Calculations on Ag10P2S8ICl3 in Cm, monoclinic with r2SCAN (remark: doubtful) yield a directionally averaged hole effective mass (harmonic mean) of 1.415 m_e.
With LAK, we obtain for a (100) slab of GaLiO2 in Pna21, orthorhombic (13.5 Å thick film) (remark: doubtful: it includes the strain energy of another functional's geometry) a surface energy σ of 1.56 J m-2.
With PBE, we obtain for a (100) slab of Hf2CN in C2/m, monoclinic (14.6 Å thick film) a mean nearest-neighbour distance of 2.231 Å, a separation of the film's two opposite outermost atomic planes of 12.88 Å and a shortest interatomic distance d_min of 2.181 Å.
With PBEsol, we obtain for Zn5MgO6 in R3, rhombohedral a calculated maximum bandgap in the neighbourhood of the Fermi energy of 1.016 eV and a calculated ε(lowest unoccupied) − ε(highest occupied) of 1.016 eV.
Calculations on a (110) slab of Ga2RhRu in Fm-3m, cubic (4.2 Å thick film) with PBEsol yield a mean nearest-neighbour distance of 2.584 Å, a separation of the film's two opposite outermost atomic planes of 2.317 Å and a shortest interatomic distance d_min of 2.575 Å.
With PET-OMat-S (machine-learned potential), we obtain for Pt2Co2Ga3Al3 in Pm a bulk modulus K of 134 GPa.
With vdW-DF-C09, we obtain for a 2D form of Hf2Se3S3 in Pm, monoclinic (3L) (remark: doubtful) an electron affinity χ of 5.64 eV.
Calculations on the (100) surface of Ga4AlP5 in Imm2 (7.8 Å film) with r²SCAN+D3(BJ) (remark: doubtful: the k-points may have missed a band edge, or a crossing of bands) yield an electron affinity χ of 4.10 eV.
Calculations on a (11-20) slab of MoWN2 in P3m1, trigonal (4.4 Å thick film) with PBEsol yield a vacuum work function of 3.71 eV.
Calculations on SnTiZrBa3O9 in Amm2, orthorhombic with r2SCAN (remark: doubtful: it includes the strain energy of another functional's geometry) yield a heat of formation of -3.17 eV per atom.
With r2SCAN, we obtain for TiCrC2 in R-3m a heat of formation of -0.42 eV per atom.
Calculations on a (11-20) slab of TiSiC2 in P3m1, trigonal (6.4 Å thick film) with r2SCAN yield an electron affinity χ of 3.34 eV.
With PBEsol, we obtain for a (001) slab of Rh (9.5 Å thick film) a vacuum work function of 5.21 eV. Experimentally, Rh (Fm-3m) has a work function of 4.58 eV (carefully out-gassed surface, thermionic emission).
With PBE+D3(BJ), we obtain for a neutral S-on-Se antisite (site 4 of 5) in TiSn2SSe5 in P3m1 (36-atom cell, from the pure elements) an energy of formation of -0.36 eV.
With PBE, we obtain for the Sb_Te defect in Hg3Te2Br2 in I213, cubic (on 1 of 8 sublattice sites) a largest local spin magnetic moment μ_spin of 0.381 μB.
With PBE, we obtain for AlB2-type NbB2 a lattice constant a of 3.106 Å, a cell parameter along the c axis of 3.334 Å, a mass density of 6.828 g/cc, a mean nearest-neighbour distance of 2.012 Å and a mean Nb–neighbor distance (12 nearest neighbors) of 2.448 Å. Measurements on it find a = 3.096 Å (hexagonal) and a density of 6.97 g/cm³ (hexagonal).